DFT results

LAK on r2SCAN geometries run on a-InGaZnO4 cooled at a rate of 3 × 10¹² K/s, O atom (bonded to 1 In and 2 Ga; 3.89 Å from the defect) at an O vacancy holding one H (charge -1; as H on metal; the missing O was bonded to 1 In, 1 Ga and 2 Zn; nearest metals Zn at 1.6 Å, Zn at 1.9 Å, Ga at 2.2 Å, In at 2.6 Å and Ga at 3.0 Å) (remark: such values missed their lab check; a learned potential made the glass; metals trap two of the electrons, and in HSE06 such forms are almost never as stable as charge +1) finished: quadrupole coupling C_Q of ¹⁷O = 4.07 MHz